Computed values

Within HSE06, Mg₇H₁₂F₂ (#12) is found to have a calculated smallest direct gap of 5.66 eV, a mass per unit volume of 1.66 g/cm3 and an energy above the lowest-energy combination of other phases of 16 meV/atom. TiNbS₄ (#51) was studied in r2SCAN (remark: the magnetic order is undecided), where its net spin moment equals 0.2 Bohr magnetons per atom. NaCuSe (#194) was studied in HSE06, where its calculated smallest direct gap equals 1.22 eV. Within self-consistent phonons (a learned potential corrected by r2SCAN, on DFT's structure as the potential relaxed it when warm), SrAlGeH (#156) (temperature: 300) is found to have a lowest static phonon frequency in the supercell at 300 K (SCPH, r2SCAN-corrected potential) of 47 1/cm, a static-limit frequency of the lowest-lying mode that doubles the unit cell, from SCPH at 300 K with a machine-learned potential corrected to the r2SCAN level of 79 1/cm, a static-limit frequency of the softest q = 0 optical phonon at 300 K from SCPH with a machine-learned force field corrected to r²SCAN of 117 1/cm, a static frequency of the lowest zone-center optical phonon, if polar, at 300 K (SCPH, r2SCAN-corrected potential) of 117 1/cm, an anharmonicity measure σ at 300 K from SCPH with an r2SCAN-corrected potential of 0.30 and a vibrational free energy at 300 K from SCPH with an r2SCAN-corrected potential of 31.5 meV/atom.